Calculated properties

Formula; Symmetry; System; Method; Remark; Highest Γ-point phonon frequency [cm^-1]
ordered Ga₂BiAs₀.₅Sb₀.₅; P3m1; -; GGA-PBEsol; without LO-TO splitting; 236
GaAlS₂Se; Cm; +0.5% equibiaxial strain in (100); HSE12; without LO-TO splitting; 504
HgBeZn2S2Se2; P2; +1.5% shear strain between [001] and [010]; GGA-PBEsol; without LO-TO splitting; 479
Cs4OBrI; I4mm; -; GGA-PBEsol; without LO-TO splitting; 206
ordered Mg₀.₅Cd₀.₂₅Hg₀.₂₅Te; P3m1; +2% equibiaxial strain in (0001); GGA-PBEsol; without LO-TO splitting; 254
InBPSb; P2₁/m; -; PET-OMat-S (machine-learned potential); without LO-TO splitting; 831
Hf₅Mo; Cmmm; same cell size and shape as Ta₅Mo; PET-MAD-S 1.6 (machine-learned potential); without LO-TO splitting; 218
CaTe; P63/mmc; -; r²SCAN; without LO-TO splitting; 251